Computed values

[HSE06 ΔSCF on r2SCAN+rVV10 geometries] bare bixbyite In2O3(111), O atom (bonded to H and C, and to In of the surface; donating an H bond to O) of intact adsorbed MeOH, coverage 0.56 per nm² (remark: not checked against measurements): O 1s XPS chemical shift referenced to gaseous methanol (O bonded to H and C) = -0.83 eV
[r2SCAN ΔSCF] amorphous-phase Ga2O3, O atom (neighbours Ga at 1.82 Å (which has 4 O), Ga at 1.84 Å (5 O), Ga at 2.34 Å (4 O); 2.8 Å from the defect) at an O vacancy (charge 0; the missing O was bonded to 3 Ga; nearest metals Ga at 1.7 Å, Ga at 1.7 Å, Ga at 2.1 Å, Ga at 3.1 Å and Ga at 3.2 Å) (remark: not checked against measurements; a learned potential made the glass): O 1s core-level binding energy shift relative to the O average in the defect-free film = -0.82 eV